Calculated properties

Cu6Hf2ZrAs6 [P-31m] by DFT-r2SCAN => calculated band gap 0.00 eV
barium platinate (BaPtO3) [Cmcm], at the lattice parameters of SrPtO3 by r²SCANh => calculated band gap 2.07 eV
TiTaCo5Pt [Pmm2] by DFT-r2SCAN => V/N 12.1 Å^3/atom
Mo2CrN [P6_3/mmc] by DFT-HSE06 => net magnetization 0.71 μB/atom
Te2Se [R3m], -1.2% (0001) biaxial strain by HSE06+D3 => lattice parameter a 3.988 angstrom, c lattice constant 19.75 angstrom, mass density 6.119 g/cm3, mean nearest-neighbor separation 2.858 angstrom, smallest first-neighbour distance of tellurium 2.804 angstrom, longest center-to-vertex distance in the Te coordination polyhedron 2.967 angstrom
Ta2Co2AlAs [I-42d] by SevenNet-0 (machine-learned potential) (remark: without LO-TO splitting) => maximum zone-center phonon frequency (no LO-TO splitting) 272 cm^-1
zinc-blende beryllium sulphide, (001) in-plane biaxial strain of +2%, no out-of-plane cell relaxation by PBEsol+D3(BJ) => electron band mass 0.37 m0
TaPtTe5 [Cmcm], +3% (010) biaxial strain by rev-vdW-DF2 => electronic DOS in a window of about ±0.4 eV centered on the Fermi energy 0.355 states/eV per atom, strain-induced change in total energy 21.24 meV/atom, average in-plane normal stress (+ tensile, − compressive) 3.760 GPa
SrHg5Bi4 [P-3m1] by DFT-PBEsol => V/N 30.4 Å^3/atom
MgCd4S4Te [R3m], ε_[0001] = +1.2%, uniaxial by HISS => calculated band gap 1.12 eV
La2Co2CSi2 [C2/m] by DFT-PBEsol => electronic DOS in a window of about ±0.2 eV centered on the Fermi energy 0.636 states/eV per atom
Au8AgIn2 [C2/m] by PET-OMAD-S (machine-learned potential) => bulk modulus B 128 GPa
Mg2CdSn3O6 [Cm], shear strain of +2.25% between the [100] and [010] directions by vdW-DF2 => calculated band gap 1.21 eV
Ga2In2P3As [Cmm2], P1 ordered phase by DFT-PBEsol => V/N 23.3 Å^3/atom
Fe2Co2Ga [R-3m] by DFT (LDA) => net magnetization 1.44 μB/atom
RbKMoCl4Br2 [C2] by DFT-r2SCAN => smallest first-neighbour distance of rubidium 3.503 angstrom, longest center-to-vertex distance in the Rb coordination polyhedron 3.749 angstrom
Sc2FeRuCo4C2 [I4/mmm] by PET-OMat-S (machine-learned potential) => formation energy per atom -0.30 eV atom⁻¹
Sn3Ge7Si6 [R3m] by MACE-MPA-0 (machine-learned potential) => bulk modulus B 69 GPa
CH3GeNO [Pnma] by r²SCANh+SOC => calculated direct band gap 6.353 eV
ThZrTiO6 [Cm], +1.6% uniaxial strain along [100], other dimensions held by DFT-r2SCAN (remark: doubtful) => directionally averaged hole effective mass (harmonic mean) 1.576 m0
Y4PtGa3 [Imm2] by PET-MAD-S 1.6 (machine-learned potential) (remark: without LO-TO splitting) => maximum zone-center phonon frequency (no LO-TO splitting) 208 cm^-1
C7H6N2 [P2_1], external pressure of 1.5 GPa by sX-LDA => calculated direct band gap 4.022 eV
Zr2FeAl3 [P6_3/mmc] by DFT (LDA) (remark: not the ground state) => calculated band gap 0.00 eV
MnCo2Al [Fm-3m], -1.6% (110) biaxial strain by PBEsol+DMFT => max. long-lived d moment (PM state) 3.119 μ_B, max. instantaneous d moment 3.366 μ_B